DFT results

LDA run on BaAs3 in C2/m, monoclinic, +1.6% biaxial strain in the (001) plane, other dimensions held finished: electronic DOS in a window of about ±0.2 eV centered on the Fermi energy = 0.119 states/eV per atom